DFT results

compound & symmetry & case & theory & result & measured \\
\hline
Sn$_3$PtSe$_7$S & #8 & - & PBEsol & volume per atom 25.4 Å³ per atom & - \\
Nb$_2$Se$_8$I & #97 & - & MACE-MPA-0 (machine-learned potential) & volume per atom 28.6 Å³ per atom & - \\
PbCl2-type SrF$_2$ & - & (010) face, 3.8 Å film & PBE & VBM depth below vacuum 8.39 eV & SrF2 (Fm-3m): ionisation energy 10.96 eV (printed as work function, Fermi energy plus half the gap) \\
rock-salt LuBi & Fm-3m & (001) surface, 15.3 Å film & LDA & workfunction 4.25 eV & - \\
B$_3$P$_2$N & #36 & - & PBEsol & theoretical density 3.179 g/cm3; mean nearest-neighbour distance 1.708 Å; lattice parameter along the a axis 8.963 Å; unit cell dimension b 5.146 Å; unit-cell edge length c 4.911 Å; mean N–neighbor distance (4 nearest neighbors) 1.611 Å & - \\
cobalt nickel silicide (CoNiSi$_4$) & #166 & (11$\bar{2}$0) face, 3.8 Å film & LDA & workfunction 4.85 eV & - \\
chromium aluminum arsenide (Cr$_2$AlAs) & #4 & (100) face, 14.0 Å film & PBEsol & DOS within ~0.2 eV of E$_F$ 0.795 states/eV per atom; DOS spin polarization near E$_F$ 2.10 %; largest atomic spin magnetic moment 1.661 μ_B & - \\
GaBAl$_2$As$_2$Sb$_2$ & #8 & - & PET-OMat-S (machine-learned potential) & VRH shear modulus G 38.29 GPa; isotropic Young's modulus in the Voigt–Reuss–Hill (VRH) scheme 95.34 GPa; maximum zone-centre phonon frequency ω$_{max}$ of the modelled cell 554.6 1/cm; GaAlAsSb–BAlAsSb mixing energy (Cm endmembers as reference) -27.19 meV/atom & - \\